* Cr1 Nb1 Ta1 Ti1 W4 in #166, R-3m configuration, 100% heteroatomic pairs: HSE06 hybrid DFT density of states within about 0.4 eV of the Fermi level 0.681 states/eV per atom
* Ag3AsO4 in P-43n: SG4 density of states within about 0.4 eV of the Fermi level 0.319 states/eV per atom
* Al3 Cu1 Li1 Ni1 Y3 in #190, +0.8% (0001) biaxial strain: DFT-LDA density of states within about 0.4 eV of the Fermi level 0.808 states/eV per atom
* Co1 Mg1 Mn1 Pt1 in #111: r2SCAN meta-GGA density of states within about 0.4 eV of the Fermi level 0.621 states/eV per atom, spin polarisation near the Fermi level -37.60 %, highest zone-centre vibration of the computed cell 342.0 cm⁻¹, largest spin moment on one atom 3.736 μB, energy relative to the F-43m order 15.09 meV/atom
* Co1 N2 V3 in #194, lattice fixed to that of V3ZnN2: DFT (PBEsol) density of states within about 0.4 eV of the Fermi level 0.914 states/eV per atom, spin polarisation near the Fermi level -9.83 %, largest spin moment on one atom 1.314 μB
* Al3 Ni2 Ru4 Si1 Ti2 in #107, (001) in-plane biaxial strain of -3%, no out-of-plane cell relaxation: DFT (PBEsol) density of states within about 0.4 eV of the Fermi level 0.414 states/eV per atom, energy relative to the unstrained cell 41.16 meV/atom, mean in-plane stress, positive in tension -17.64 GPa
* PdPtB in P2/m: DFT (PBEsol) density of states within about 0.4 eV of the Fermi level 0.270 states/eV per atom, energy relative to the Pmn21 order -10.30 meV/atom
* S6 Se1 Te1 Ti4 in #156: vdW-DF-cx density of states within about 0.4 eV of the Fermi level 0.371 states/eV per atom
* Ba3 Fe2 Se9 Sr1 in #156, under 1.5 GPa pressure: DFT (PBEsol) (remark: not the ground state) density of states within about 0.4 eV of the Fermi level 0.699 states/eV per atom, largest spin moment on one atom 2.667 μB
* Pt1 Se3 Sn1 Te3 Zr1 in #8, (100) in-plane biaxial strain of +2.4%, no out-of-plane cell relaxation: r²SCAN+rVV10 density of states within about 0.4 eV of the Fermi level 0.189 states/eV per atom
* Cd1 Cu2 Ge1 S2 Te2 in #40: r2SCAN meta-GGA density of states within about 0.4 eV of the Fermi level 0.104 states/eV per atom
* Co3 Ir1 Mo12 in #202: DFT (PBEsol) density of states within about 0.4 eV of the Fermi level 1.109 states/eV per atom, spin polarisation near the Fermi level -13.68 %, largest spin moment on one atom 0.969 μB